DFT results

Within PBEsol, Li2Mg2P4Sr3 (P-3m1, #164) is found to have an electron effective mass m* of 0.40 m_0.